NdGaSb2 [I-42d], temperature: 300 / Boltzmann equation in PBEsol / average fractional linewidth Γ/ω at room temperature from the phonon BTE with PBEsol force constants 1.82 % / relative contribution of phonon coherences to the lattice thermal conductivity at room temperature (BTE, PBEsol) 7.50 %